Simulation summary

We ran r²SCAN+rVV10 on lutetium on the titanium site (Lu_Ti) in ilmenite MgTiO3 (1/8 substitution) and found that its M_tot per cell is 1 μB and its largest atomic spin magnetic moment is 0.112 μB. When the neutral zinc vacancy (V_Zn) in CdZnGeO4 [Cmcm] (28-atom supercell) is calculated with r²SCAN+D3(BJ), the M_tot per cell is 2 μB and the largest atomic spin magnetic moment is 0.347 μB. When calcium on the tantalum site (Ca_Ta) in 6H-Ba4Ta2O9 [P63/m] (1/4 substitution) is calculated with r²SCAN+D3(BJ), the M_tot per cell is 3 μB and the largest atomic spin magnetic moment is 0.938 μB. When manganese on the copper site (Mn_Cu) in SrCuF4 [I4/mcm] (1/4 substitution) is calculated with DFT-LDA (remark: doubtful: the moment doesn't fit the electron count, so bands are partly filled on this k-mesh), the M_tot per cell is 5.811 μB and the largest atomic spin magnetic moment is 4.225 μB. When the neutral palladium vacancy (V_Pd) (site 5 of 5) in MnPd14Ga [P4/mmm] (32-atom supercell) is calculated with DFT (r2SCAN) (remark: doubtful), the M_tot per cell is 12.51 μB. We ran DFT (PBEsol) on P substituting for O (site 1 of 3) in NaH3N2C2O3 [P21/m] (1 in 12) and found that its M_tot per cell is 1 μB and its largest atomic spin magnetic moment is 0.240 μB. When oxygen on the fluorine site (O_F) (site 4 of 6) in BaBi2F12 [P-1] (1/24 substitution) is calculated with r²SCAN+D3(BJ), the M_tot per cell is 1 μB and the largest atomic spin magnetic moment is 0.933 μB. When Bi substituting for Sb in La3Mn2Sb3O14 [R-3m] (1 in 6) is calculated with DFT (r2SCAN), the M_tot per cell is 18 μB and the largest atomic spin magnetic moment is 4.389 μB. When the neutral cesium vacancy (V_Cs) in Cs2ZnS2 [Ibam] (30-atom supercell) is calculated with DFT (r2SCAN), the M_tot per cell is 1 μB and the largest atomic spin magnetic moment is 0.275 μB. We ran DFT-LDA on N substituting for O (site 4 of 7) in Mg4Zn3O7 [Imm2] (14.3% N) (remark: doubtful) and found that its M_tot per cell is 0.310 μB and its largest atomic spin magnetic moment is 0.216 μB. We ran LDA+U on the neutral thallium vacancy (V_Tl) (site 2 of 2) in Tl2O [R-3m] (24-atom supercell) (remark: doubtful: the moment doesn't fit the electron count, so bands are partly filled on this k-mesh) and found that its M_tot per cell is 0.856 μB and its largest atomic spin magnetic moment is 0.209 μB. When germanium on the iron site (Ge_Fe) in epsilon-FeSi [P213] (1/16 substitution) is calculated with DFT-LDA, the M_tot per cell is 2 μB and the largest atomic spin magnetic moment is 0.465 μB. We ran DFT (r2SCAN) on a neutral Rh vacancy in CdRhF6 [R-3] (32-atom cell) and found that its M_tot per cell is 7 μB and its largest atomic spin magnetic moment is 0.893 μB. We ran DFT (PBEsol) on tin on the phosphorus site (Sn_P) (site 1 of 2) in α-P3N5 [C2/c] (1/12 substitution) (remark: doubtful: the moment doesn't fit the electron count, so bands are partly filled on this k-mesh) and found that its M_tot per cell is 0.728 μB and its largest atomic spin magnetic moment is 0.094 μB. When a neutral tantalum-on-aluminum antisite (Ta_Al) (site 2 of 2) in Al2TaNbO8 [C2] (24-atom supercell) is calculated with DFT (PBEsol) (remark: doubtful: the moment doesn't fit the electron count, so bands are partly filled on this k-mesh), the M_tot per cell is 1.336 μB and the largest atomic spin magnetic moment is 0.382 μB. We ran DFT (r2SCAN) on a neutral H interstitial in MnB2SnO6 [R-3] (40-atom cell) and found that its M_tot per cell is 19 μB and its largest atomic spin magnetic moment is 4.403 μB. When the neutral magnesium vacancy (V_Mg) in MgCd2ZnTe4 [Pmm2] (32-atom supercell) is calculated with DFT (r2SCAN) (remark: doubtful: the moment doesn't fit the electron count, so bands are partly filled on this k-mesh), the M_tot per cell is 0.889 μB and the largest atomic spin magnetic moment is 0.122 μB. We ran DFT (PBEsol) on the neutral fluorine self-interstitial (F_i) in Zn3GeTe2F6 [C2] (36-atom supercell) and found that its M_tot per cell is 1 μB and its largest atomic spin magnetic moment is 0.313 μB. We ran DFT (r2SCAN) on iron on the iridium site (Fe_Ir) in ullmannite-type IrSbSe [P213] (1/8 substitution) and found that its M_tot per cell is 1 μB and its largest atomic spin magnetic moment is 1.541 μB. When a neutral copper-on-sulfur antisite (Cu_S) in a sheet of Cu2CrS4 (28-atom supercell) is calculated with DFT (r2SCAN), the M_tot per cell is 1 μB and the largest atomic spin magnetic moment is 0.828 μB. We ran r²SCAN+D3(BJ) on Ca substituting for Sc in 2H-ScCuO2 [P63/mmc] (1 in 8) and found that its M_tot per cell is 1 μB and its largest atomic spin magnetic moment is 0.126 μB. We ran DFT-LDA on ruthenium on the tantalum site (Ru_Ta) in M-type YTaO4 (1/4 substitution) and found that its M_tot per cell is 2.999 μB and its largest atomic spin magnetic moment is 1.825 μB. When arsenic on the selenium site (As_Se) in K2PbSSe [P-1] (1/6 substitution) is calculated with GAM, the M_tot per cell is 1 μB and the largest atomic spin magnetic moment is 0.233 μB. We ran r²SCAN+D3(BJ)-ATM on As substituting for S in Mg2OS [Pmmn] (1 in 8) and found that its M_tot per cell is 1 μB and its largest atomic spin magnetic moment is 0.391 μB.